Compound & Space group & System & experiment & Method & Theoretical VBM–CBM gap [eV] \\
\hline
HgTe & P3_221 & -1.2% uniaxial strain along [0001] & unstrained HgTe (F-43m): band gap 0.0 eV (300 K) & DFT-HSE06 & 1.32 \\
Pd2Pt2Ba2As3 & I-4m2 & - & - & HSE12s & 0.00 \\
AuMnF6 & R-3 & - & - & TM & 0.00 \\
AlIr6Zr & P4/mmm & +2% uniaxial strain along [001] & - & M06-SX & 0.00 \\